At the HSE level, PdCuAsO (P4/nmm, no. 129) shows a volume of 17 Å³ per atom.

According to SevenNet-0 (machine-learned potential), Sr₂MnO₃ (Immm, no. 71) has a shear modulus (Hill average) of 42.57 GPa, a Young's modulus (Hill average) of 107.6 GPa, a Poisson's ratio (Hill average) of 0.264, a longitudinal speed of sound in a polycrystal of 5.202 km/s, a transverse speed of sound in a polycrystal of 2.946 km/s and an elastic Debye temperature of 389.6 K.

According to GGA-PBEsol, TiPTe (Immm, no. 71) has a volume of 18 Å³ per atom.

At the r²SCAN level, Ca₆AgAuSn₄ (I4/mmm, no. 139) (remark: without LO-TO splitting) shows a highest zone-center phonon of 208 cm⁻¹.